{"formula": "TeO₂", "sg": "Pmc2₁, no. 26", "xc": "DFT (LDA)", "calculated band gap Eg [eV]": 3.15, "lab value": "TeO2 (P41212): optical gap 3.5 eV"}
{"formula": "AgZn2GaTe4", "sg": "I-42m", "xc": "DFT-HSE06", "calculated band gap Eg [eV]": 1.65}
{"formula": "C40 CrSi₂", "case": "at 15 GPa", "xc": "TASK", "calculated band gap Eg [eV]": 0.61, "lab value": "CrSi2 (P6222) at ambient pressure: band gap 0.3 eV (approximate value)"}
{"formula": "ferroelectric LiNbO₃", "sg": "R3c, no. 161", "case": "+1.2% [0001] uniaxial strain", "xc": "QSGW", "calculated band gap Eg [eV]": 6.24, "lab value": "unstrained LiNbO3 (R3c): optical gap 3.78 eV (single crystal, indirect, non-reduced crystal, optical absorption)"}